We ran OFR2 on Cr4LaSe8 [R-3m] (non-spin-polarized) and found that its electronic density of states near the Fermi level (within about 0.4 eV) is 1.553 states/eV per atom. We ran LDA on In4Ag3Ni5 [P3m1] and found that its electronic density of states near the Fermi level (within about 0.4 eV) is 0.647 states/eV per atom. When C18H8N4Te2 [C2/m] (biaxial ε_∥ = +2%, (001) plane) is calculated with rVV10, the electronic density of states near the Fermi level (within about 0.4 eV) is 0.147 states/eV per atom, the energy difference ΔE with respect to the unstrained lattice is 0.877 meV atom⁻¹ and the average in-plane stress (σ_xx + σ_yy)/2 (tensile > 0) is 0.621 GPa. When Sb5BP6 [C2/m] (on the lattice of In5BP6) is calculated with TM, the electronic density of states near the Fermi level (within about 0.4 eV) is 0.386 states/eV per atom. We ran r2SCAN+SOC on Cu2SnIn [P-3m1] (P-3m1 atomic arrangement with 75% mixed pairs) and found that its electronic density of states near the Fermi level (within about 0.4 eV) is 0.327 states/eV per atom. We ran AM05 on NiAsO2 [P1] (no spin) and found that its electronic density of states near the Fermi level (within about 0.4 eV) is 0.524 states/eV per atom. When MgCo2AsP [Cm] is calculated with r²SCAN, the electronic density of states near the Fermi level (within about 0.4 eV) is 0.518 states/eV per atom. We ran SOGGA on W5NbTa2 [Amm2] and found that its electronic density of states near the Fermi level (within about 0.4 eV) is 0.519 states/eV per atom and its ΔE vs. I4/mmm order is 3.502 meV atom⁻¹. We ran BEEF-vdW on ordered La4WTe2Se0.5S0.5 [C2/m] and found that its electronic density of states near the Fermi level (within about 0.4 eV) is 0.814 states/eV per atom. When Hf3CN2 [C2/m] is calculated with LDA, the electronic density of states near the Fermi level (within about 0.4 eV) is 0.264 states/eV per atom. When Sr4Ir4Ga2SiGe [I4mm] is calculated with r2SCAN+SOC, the electronic density of states near the Fermi level (within about 0.4 eV) is 0.464 states/eV per atom. We ran r²SCAN on CdAlMg6Ca8 [Cmmm] and found that its electronic density of states near the Fermi level (within about 0.4 eV) is 0.685 states/eV per atom. We ran r²SCAN on Al2Ga5N5Sb2 [R3m] and found that its electronic density of states near the Fermi level (within about 0.4 eV) is 0.127 states/eV per atom. When Zn2Ag2Sr3As4 [P-3m1] (using the Sr3Ag2Zn2P4 cell parameters) is calculated with HSE06, the electronic density of states near the Fermi level (within about 0.4 eV) is 0.030 states/eV per atom. We ran HSE06 on Rh2CoTe2Se2 [Imma] (remark: doubtful: the average over energy may be far from the value at the Fermi level itself, and can even change the other way) and found that its electronic density of states near the Fermi level (within about 0.4 eV) is 0.463 states/eV per atom. When Ga7Ag2LaCa2 [R-3m] is calculated with r²SCAN, the electronic density of states near the Fermi level (within about 0.4 eV) is 0.351 states/eV per atom. When Ga6AuAgTi8 [I4/mmm] is calculated with GGA-PBEsol, the electronic density of states near the Fermi level (within about 0.4 eV) is 0.809 states/eV per atom. We ran GGA-PBEsol on CrCu2SiSe4 [Pmn21] and found that its electronic density of states near the Fermi level (within about 0.4 eV) is 0.388 states/eV per atom, its spin polarisation of the electronic states near the Fermi level is 98.60 % and its largest atomic spin magnetic moment is 3.547 μ_B. When ZnPdLa [Pnma] is calculated with optB88-vdW, the electronic density of states near the Fermi level (within about 0.4 eV) is 0.678 states/eV per atom. When IrAl3Mo12 [Fm-3] is calculated with GGA-PBEsol, the electronic density of states near the Fermi level (within about 0.4 eV) is 0.707 states/eV per atom. When Mn2CoPd9 [P4/mmm] is calculated with GGA-PBEsol, the electronic density of states near the Fermi level (within about 0.4 eV) is 1.052 states/eV per atom, the spin polarisation of the electronic states near the Fermi level is -18.66 % and the largest atomic spin magnetic moment is 3.819 μ_B. When ordered Ti5Ta0.5Nb0.5 [C2/m] is calculated with LDA, the electronic density of states near the Fermi level (within about 0.4 eV) is 1.635 states/eV per atom. We ran optB88-vdW on ordered Ta0.25Nb0.75CoP [Pm] and found that its electronic density of states near the Fermi level (within about 0.4 eV) is 0.706 states/eV per atom. When Zn13Co [C2/m] is calculated with HSEsol, the electronic density of states near the Fermi level (within about 0.4 eV) is 0.164 states/eV per atom.